Simulation summary

* polar orthorhombic (Pca21) ZrO2 with Ga on 3.12% of the cation sites and F on 1.56% of the anion sites, stress-free, one quasi-random Zr31GaO63F cell, uniform polarization reversal with oxygen crossing the cation planes, through Pbcm: r2SCAN+rVV10 (remark: this method missed its lab check; real films switch at far lower fields) forward-switching intrinsic Ec, from the steepest gradient of the energy–polarization path 12.2 MV/cm, intrinsic coercive field for backward switching, from the steepest slope of the energy path 12.2 MV/cm
* centrosymmetric orthorhombic (Pbcn) Hf0.5Zr0.5O2 with Sc dopants on 12.5% and Ta dopants on 12.5% of the metal sites, zero external stress, random alloy modelled by one Hf12Zr12Sc4Ta4O64 SQS: DFT (PBEsol) (remark: not checked against measurements) relative energy (polar Pca2_1 phase = 0) 52.1 meV per formula unit